Simulation summary

compound  method  remark  result
the reaction cyclo[CH2CH2CH2CH2CH2CH]* → cyclo[CH2CH2CH2CH2CHCH]* + H* on Mo(321)  harmonic transition-state theory on r2SCAN+rVV10//rev-vdW-DF2  the same calculation in rev-vdW-DF2 missed its lab check on barriers  log10 of the forward rate constant in s⁻¹ (200 °C) 12.5; log10 of the forward rate constant in s⁻¹ (300 °C) 12.6; log10 of the forward rate constant in s⁻¹ (400 °C) 12.7; log10 of the backward rate constant in s⁻¹ (300 °C, per site at unit coverages) 5.8
the reaction CH3C(CH)C(CH3)CHO* + O* → CH3C(C)C(CH3)CHO* + OH* on Ru(10-15)  harmonic transition-state theory on rev-vdW-DF2  this method missed its lab check on barriers  log10 of the forward rate constant in s⁻¹ (200 °C, per site at unit coverages) 2.0; log10 of the forward rate constant in s⁻¹ (300 °C, per site at unit coverages) 4.0; log10 of the forward rate constant in s⁻¹ (400 °C, per site at unit coverages) 5.4; log10 of the backward rate constant in s⁻¹ (300 °C, per site at unit coverages) 0.6